Calculations on orthorhombic Au₈Ga₃ (Cmmm) with r2SCAN yield an Au 5d projected DOS at the Fermi level (states/eV per Au atom) of 0.11, a Ga 4s projected DOS at the Fermi level (states/eV per Ga atom) of 0.11 and a Ga 4p projected DOS at the Fermi level (states/eV per Ga atom) of 0.40.
With r2SCAN+rVV10, we obtain for monoclinic ordered TiTe₀.₅S₁.₅ (Pm) a Ti 3d projected DOS at the Fermi level (states/eV per Ti atom) of 0.53, a Te 5s projected DOS at the Fermi level (states/eV per Te atom) of 0.006, a Te 5p projected DOS at the Fermi level (states/eV per Te atom) of 0.086 and a S 3p projected DOS at the Fermi level (states/eV per S atom) of 0.071.
With r2SCAN, we obtain for Cu2AlSe2S (Cc) a Cu 3d projected DOS at the Fermi level (states/eV per Cu atom) of 0.65, an Al 3p projected DOS at the Fermi level (states/eV per Al atom) of 0.050, a Se 4p projected DOS at the Fermi level (states/eV per Se atom) of 0.80 and a S 3p projected DOS at the Fermi level (states/eV per S atom) of 0.20.
Calculations on tetragonal AgAuLaSi₂ (I-4m2) with r2SCAN yield a La 5d projected DOS at the Fermi level (states/eV per La atom) of 0.38, a La 4f projected DOS at the Fermi level (states/eV per La atom) of 0.084, an Ag 4d projected DOS at the Fermi level (states/eV per Ag atom) of 0.060, an Au 5d projected DOS at the Fermi level (states/eV per Au atom) of 0.073 and a Si 3p projected DOS at the Fermi level (states/eV per Si atom) of 0.25.
Calculations on BaRh6Ge3Si (P-6m2) with r2SCAN yield a Ba 5d projected DOS at the Fermi level (states/eV per Ba atom) of 0.25, a Rh 4d projected DOS at the Fermi level (states/eV per Rh atom) of 0.51, a Ge 4s projected DOS at the Fermi level (states/eV per Ge atom) of 0.042, a Ge 4p projected DOS at the Fermi level (states/eV per Ge atom) of 0.15 and a Si 3p projected DOS at the Fermi level (states/eV per Si atom) of 0.11.
With r2SCAN, we obtain for Sm3InN (Pm-3m) a Sm 5d projected DOS at the Fermi level (states/eV per Sm atom) of 0.56, an In 5s projected DOS at the Fermi level (states/eV per In atom) of 0.00, an In 5p projected DOS at the Fermi level (states/eV per In atom) of 0.012 and a N 2p projected DOS at the Fermi level (states/eV per N atom) of 0.040.
Calculations on orthorhombic Ir₂LaSi (Cmcm) with r2SCAN yield a La 5d projected DOS at the Fermi level (states/eV per La atom) of 0.33, a La 4f projected DOS at the Fermi level (states/eV per La atom) of 0.060, an Ir 5d projected DOS at the Fermi level (states/eV per Ir atom) of 0.34 and a Si 3p projected DOS at the Fermi level (states/eV per Si atom) of 0.19.
Calculations on URhGe (Pnma) with r2SCAN yield a U 6d projected DOS at the Fermi level (states/eV per U atom) of 0.26, a U 5f projected DOS at the Fermi level (states/eV per U atom) of 1.22, a Rh 4d projected DOS at the Fermi level (states/eV per Rh atom) of 0.33, a Ge 4s projected DOS at the Fermi level (states/eV per Ge atom) of 0.015 and a Ge 4p projected DOS at the Fermi level (states/eV per Ge atom) of 0.29.